formula	case	theory	remark	energy barrier measured from the start of the path [eV]	overall kinetic barrier for reaction and desorption (largest cumulative climb between any state and a later one) [eV]
amorphous SiO$_2$ with an areal OH density of 4.1 groups/nm²	reaction O-H* + (O)2InMe* → (O)3In* + CH4 (later ligand exchange; following O-H* + InMe3 → O-InMe2* + CH4 and then O-H* + O-InMe2* → (O)2InMe* + CH4; the grafted In is bonded to two O of the surface), 1.45 nm² surface cell	ωB97M-V//r2SCAN+rVV10 with a CCSD(T) cluster correction	r2SCAN+rVV10 missed its lab check on barriers; may be largely strain; one patch of a glass that a learned potential made	1.58	1.58